Compound & System & Theory & Remark & Reaction energy for dissociation at 0 K [eV] \\
\hline
gas-phase dissociation Cr(CO)4(PMe3)⁺ → Cr(CO)3(PMe3)⁺ + CO & - & ωB97M-V//ωB97X-D3(BJ) & not checked against measurements; far from the other functionals; the double hybrid and the other functionals disagree; a ground state's spin is unsure & 0.57 \\
gas-phase dissociation Mg(NEtMe)2⁺ → Mg(NEtMe) + NEtMe⁺ (rearranged) & - & ωB97M-V//ωB97X-D3(BJ) & not checked against measurements & 1.29 \\
gas-phase dissociation dmae⁺ (rearranged) → CH2NMe2⁺ + HCHO & parent molecule: 2-dimethylaminoethoxyl radical & ωB97M-V//ωB97X-D3(BJ) & not checked against measurements & 1.01 \\
gas-phase dissociation W(CO)4(NMe3)⁻ → W(CO)4⁻ + NMe3 & - & ωB97M-V//ωB97X-D3(BJ) & not checked against measurements & 1.02 \\
gas-phase dissociation MoO(NMe2)⁺ → MoO + NMe2⁺ (rearranged) & - & ωB97M-V//ωB97X-D3(BJ) & not checked against measurements & 2.21 \\
the gas-phase dissociation AsMe2(NHtBu)⁺ → AsMe(NHtBu) + CH3⁺ & - & ωB97M-V//ωB97X-D3(BJ) & not checked against measurements & 4.90 \\
gas-phase dissociation YH(OiPr)2⁺ (rearranged) → Y(OiPr)2 + H⁺ & - & ωB97M-V//ωB97X-D3(BJ) & not checked against measurements & 9.31 \\
gas-phase cleavage of Cr(CO)$_{5}$(N$_{2}$)⁺ into Cr(CO)$_{4}$(N$_{2}$) and CO with charge retention on CO & - & ωB97M-V//ωB97X-D3(BJ) & not checked against measurements; far from the other functionals & 8.32 \\